clean W(110) surface, reaction Zr(NMe2)4 → C8H23N4Zr* + H* (by C-H scission; Zr(NMe2)4 = tetrakis(dimethylamido)zirconium) at a full inhibitor layer of acetylacetone (enol) (bound by Hacac → C5H7O2* + ½ H2; 2.7 per nm²), lateral cell area 1.48 nm², under 10 Pa of gas / transition-state theory on r2SCAN+rVV10 (remark: not checked against measurements; a product has no bond to the surface, and might desorb; an unconfirmed saddle; with estimated vibrations) / log10 of the rate constant of the reverse reaction in s⁻¹ at 250 °C: 4.1
OH-terminated amorphous HfO2 (6.7 OH nm⁻²), reaction O-H* + Hf(NMe2)4 → O-Hf(NMe2)3* + HNMe2 (Hf(NMe2)4 = tetrakis(dimethylamido)hafnium), lateral cell area 1.19 nm², under 10 Pa of gas / transition-state theory on r2SCAN+rVV10 (remark: this method missed its lab check on sticking probabilities; a lower path may exist; one patch of a glass that a learned potential made; with estimated vibrations) / log10 of the rate constant of the reverse reaction in s⁻¹ at 250 °C: 2.5 / log10 of the reactive sticking coefficient at 250 °C: 0.0
clean Ru(0001) surface, reaction HfCp(NMe2)3 → C11H22HfN3* + H* (by C-H scission; HfCp(NMe2)3 = (cyclopentadienyl)tris(dimethylamido)hafnium) at a full inhibitor layer of N,N-dimethylaniline (bound by PhNMe2 → C8H10N* + ½ H2; 1.9 per nm²), lateral cell area 1.57 nm², under 10 Pa of gas / transition-state theory on rev-vdW-DF2//r2SCAN+rVV10 (remark: not checked against measurements; a product has no bond to the surface, and might desorb; with estimated vibrations) / log10 of the rate constant of the reverse reaction in s⁻¹ at 250 °C: 8.0
bare (100) face of TiN, reaction MoCl5 → MoCl4* + Cl* at a full inhibitor layer of hexanethiol (bound by HexSH → C6H13S* + ½ H2; 5.6 per nm²), less one molecule per cell,, lateral cell area 1.78 nm², under 10 Pa of gas / transition-state theory on rev-vdW-DF2//r2SCAN+rVV10 (remark: not checked against measurements; from a constrained structure, not a true saddle; other bonds change too; the inhibitors move aside, over an unknown barrier; the top may be a constrained point on the way into the layer; with estimated vibrations) / log10 of the rate constant of the reverse reaction in s⁻¹ at 400 °C: -6.8